{"formula": "Ho6FeBi2", "sg": "P-62m", "xc": "r2SCAN+rVV10", "resistivity times mean free path along worst axis [×10⁻¹⁶ Ω m²]": 39.6, "spin polarisation of current [%]": 27}
{"formula": "ScCo2NiC", "sg": "P4/mmm", "xc": "r²SCAN", "resistivity times mean free path along worst axis [×10⁻¹⁶ Ω m²]": 25.8, "spin polarisation of current [%]": 36}
{"formula": "titanium(III) oxide (Ti2O3)", "sg": "Cm, No. 8", "xc": "r2SCAN+U", "nearest neighbours (Ti–O) [Å]": 1.89}
{"formula": "GaEu2I", "sg": "P2_1/m, No. 11", "xc": "r2SCAN+rVV10", "plasma frequency [eV]": 1.22, "rms Fermi velocity [×10⁵ m/s]": 1.95, "resistivity times mean free path [×10⁻¹⁶ Ω m²]": 73.3, "lowest plasma frequency [eV]": 0.28, "highest plasma frequency [eV]": 1.77, "resistivity times mean free path along best axis [×10⁻¹⁶ Ω m²]": 39.9}
{"formula": "GaMg3Ca", "sg": "P2_1/m, No. 11", "xc": "r²SCAN", "mean Bader basin volume (Ca) [Å³]": 17.9, "mean Bader basin volume (Mg) [Å³]": 17.9, "mean Bader basin volume (Ga) [Å³]": 51.6}
{"formula": "Ca2Al3O5(OH)3", "sg": "Cmce", "xc": "r²SCAN", "elastic constant (C11) [GPa]": 180, "elastic constant (C12) [GPa]": 69.9, "elastic constant (C13) [GPa]": 67.3, "elastic constant (C22) [GPa]": 137, "elastic constant (C23) [GPa]": 63.2, "elastic constant (C33) [GPa]": 137}
{"formula": "V3Sb(PO4)6", "sg": "P1", "xc": "HSE", "sizes of the largest moments within atomic spheres (V) [μB]": 0.79}
{"formula": "Sr3Pd2Sn9", "sg": "Immm", "xc": "r²SCAN", "unscreened plasma energy of free electrons [eV]": 3.68, "least unscreened plasma energy over polarisations [eV]": 3.48, "lowest plasmon [eV]": 12.40, "plasmonic quality −ε1/ε2 at 633 nm": 0.28, "sunlight absorbed by an opaque piece [%]": 36, "daylight through a 10 nm film [%]": 21}